1. ScW₄B (Cmcm): r²SCAN formation energy -0.11 eV atom⁻¹
2. LaCo2AlO5 (P4/n): r2SCAN+U formation energy -2.41 eV atom⁻¹